First-principles data

an isolated pair of neutral F and Co atoms, lowest electronic state found, classical scattering by the repulsive part of the potential, F striking Co at rest, by laboratory energy by scalar-relativistic r2SCAN (remark: not checked against measurements) -> stopping cross section due to elastic nuclear collisions at 132 eV 108 eV Å², stopping cross section due to elastic nuclear collisions at 397 eV 184 eV Å², stopping cross section due to elastic nuclear collisions at 1322 eV 304 eV Å², stopping cross section due to elastic nuclear collisions at 3967 eV 415 eV Å²
a-InZnO (In:Zn = 1:5), In atom (bonded to 5 O; 3.93 Å from the defect) at an O vacancy holding one H (charge -1; as H on metal; the missing O was bonded to 1 In and 3 Zn; nearest metals Zn at 1.8 Å, Zn at 2.2 Å, In at 2.3 Å, Zn at 2.5 Å and Zn at 3.1 Å) by r²SCAN (remark: not checked against measurements; a learned potential made the glass; it may ionize in a larger cell; metals trap two of the electrons, and in HSE06 such forms are almost never as stable as charge +1; without the cell's charged background, about 0.2 eV higher per unit of positive charge; with the core hole its sign may differ) -> initial-state In 1s core-level binding energy shift relative to the In average in the defect-free film 0.37 eV, initial-state In 1s core-level binding energy shift relative to the same atom in the defect-free structure -0.21 eV
hydroxylated m-HfO2(-111) slab with 2.3 singly coordinated and 2.3 bridge-bonded OH groups per nm² of surface, Cl atom (in Cl3Zr; bonded to Zr) of the adsorbed product of the step O-H* + ZrCl4 → O-ZrCl3* + HCl, adsorption density 0.76 nm⁻² by r2SCAN on r2SCAN+rVV10 geometries (remark: the product may have lower forms) -> Bader charge on Cl in the ground state -0.64 e, Cl Bader charge (core-hole state, incl. hole charge) 0.09 e, gain in QTAIM electron population of the adsorbate due to the core hole (exaggerates the charge transfer) 0.24
anatase TiO2 (I41/amd), F on O's site next to interstitial H, charge +2, C1 but nearly Cs symmetry by PBEsol at r2SCAN's lattice (remark: the defect's name may not fit its relaxed structure) -> d(H–O) at the defect 0.991 angstrom, H···O distance from the defect H atom to the nearest acceptor it points toward 2.112 angstrom, mean F–Ti distance (defect F to 2 Ti neighbours) 2.074 angstrom